Formula & Symmetry & System & Theory & Remark & Result & lab value \\
\hline
TaZn & P4/nmm & - & DFT-r2SCAN & - & V/N 16.6 Å3/atom & - \\
Al$_3$In$_3$PSb$_5$ & P3m1, No. 156 & neutral Sb on the In site (next to 4 Sb), 36-atom supercell & DFT-HSE06 & - & calculated HOMO-LUMO gap 0.000 eV; net spin magnetisation per cell 0.000 μ_B; largest local magnetic moment (spin contribution) 0.000 μ_B & - \\
Sc2Pd2Ag & P4/mbm & (100) surface, 7.3 Å film & DFT-HSE06 & doubtful & density of states within about 0.2 eV of the Fermi energy 0.839 states/eV per atom & - \\
(110) BiCuSF$_2$ surface & Cmcm, No. 63 & 3.7 Å thick & r²SCAN+SOC & - & VBM depth below vacuum 5.79 eV & - \\
PtAl$_4$Ge (platinum aluminum germanide) & - & (101)-oriented slab, around 14 Å in thickness, indices relative to the ordered structure's axes, outermost Al exchanged for Tl & DFT-PBEsol & - & mean distance to the closest neighbouring atom 2.583 Å; height difference Δz between the highest and lowest atoms 13.66 Å; distance from a substituted site to the nearest host atom in the film 2.945 Å & - \\
GaNbO$_4$ (gallium orthoniobate) & I-4, No. 82 & Mo-for-Nb substitution, 1/4 substitution & DFT-r2SCAN & - & net spin magnetisation per cell 1 μ_B & - \\
intermetallic ScRhZn$_4$ & F-43m, No. 216 & neutral Sc on the Rh site, 24-atom supercell & DFT-HSE06 & doubtful: the moment doesn't fit the electron count, so bands are partly filled on this k-mesh & calculated HOMO-LUMO gap 0.000 eV; net spin magnetisation per cell 2.23 μ_B; largest local magnetic moment (spin contribution) 0.580 μ_B & - \\
Zr$_2$Hf$_3$S$_8$Te$_2$ & P-3m1, No. 164 & - & r²SCAN+D3(BJ) & - & density of states within about 0.4 eV of the Fermi energy 0.191 states/eV per atom & - \\
BaCu$_2$O$_2$ (barium copper oxide) & I4$_1$/amd, No. 141 & Pb-for-Cu substitution, 1/12 substitution & DFT (LDA) & doubtful & net spin magnetisation per cell 0.009 μ_B; largest local magnetic moment (spin contribution) 0.003 μ_B & - \\
K2NiF4-type Ca2GeO4 & I4/mmm & - & DFT-HSE06 & - & unit-cell parameter a 5.280 Å; lattice constant b 5.280 Å; lattice constant c 11.72 Å; theoretical density 4.407 g/cm^3; mean distance to the closest neighbouring atom 1.986 Å; average bond length from Ca to its 9 closest atoms 2.552 Å & a = 3.7, c = 11.88 Å (K2NiF4 type, 298 K, X-ray powder diffraction), density 4.42 g/cm³ (K2NiF4 type, 298 K, X-ray density, X-ray powder diffraction) \\
Ti$_3$WAl$_2$C$_2$ (titanium tungsten aluminum carbide) & P3m1, No. 156 & Ag-for-Ti substitution (site 2 of 3), 1/12 substitution & DFT-r2SCAN & - & unit-cell parameter a 3.030 Å; lattice constant c 13.75 Å; average distance from the dopant site to its 3 nearest neighbors 2.440 Å; ΔV/V (per-atom volumes) 0.833 % & - \\
(110) intermetallic YPtGa$_4$ surface & Cmcm, No. 63 & 4.1 Å thick & DFT-HSE06 & - & workfunction 3.97 eV & - \\
intermetallic Cu$_2$Au$_3$Sn & P1, No. 1 & - & DFT-r2SCAN & - & average bond length from Cu to its 12 closest atoms 2.876 Å & - \\
HfTi$_2$VO$_8$ (hafnium titanium vanadium oxide) & Immm, No. 71 & (010) facet, 9.8 Å thick & HISS & doubtful: the run may have ended in a false, metastable or unconverged electronic or spin state & density of states within about 0.2 eV of the Fermi energy 0.139 states/eV per atom; spin polarization near E$_F$ 100 % & - \\
(110) intermetallic BaSrPdAg surface & F-43m, No. 216 & 10.8 Å thick & DFT-r2SCAN & doubtful & density of states within about 0.2 eV of the Fermi energy 0.682 states/eV per atom & - \\
(110) Ga$_2$GeTe surface & I-42d, No. 122 & 8.4 Å thick & DFT-HSE06 & - & conduction band minimum below the vacuum level 3.81 eV & - \\